Calculated properties

r²SCAN gives Na3RhO2 (Ibam) (remark: the magnetic order is undecided) a net magnetization of 0.00 μB/atom.